Simulation summary

formula	space group	case	method	remark	result
diamond cubic Si	Fd-3m	B on Si's site next to Bi on Si's site, charge 0, C3v symmetry, local vibrational mode: the only one, 2-fold degenerate	r²SCAN	-	harmonic wavenumber 651 cm-1; harmonic wavenumber (64-site cell, one k-point) 654 cm-1; harmonic wavenumber (¹⁰B in place of ¹¹B at the defect's B) 676 cm-1
hydroxylated (101) face of α-cristobalite SiO2 with 4.9 OH nm⁻² present as single silanols	-	band of the O-H stretch of weakly hydrogen-bonded OH bonded to Si (one mode per cell) at the reacting site after the step O-HfCl3* + N2H4 → O-HfCl2(NHNH2)* + HCl (earlier: HfCl4 binds at O-H and loses Cl as HCl), slab model with a cell area of 1.6 nm²	GGA-PBEsol	such values missed their lab check in r2SCAN+rVV10; the product may have lower forms	harmonic wavenumber 3581 cm-1